At the r2SCAN meta-GGA level, HfZrTi2O8 in Cmm2 (+1% uniaxial strain along [100]) (remark: without LO-TO splitting) shows a highest-frequency Γ mode without LO–TO splitting of 793 cm^-1.